Simulation summary

Crystal	Symmetry	Functional	Remark	Energy per atom referenced to the Cccm atomic arrangement [meV/atom]
orthorhombic HfCoNiSi2	Cmme, orthorhombic	r²SCAN	doubtful: it includes the strain energy of another functional's geometry	-1.104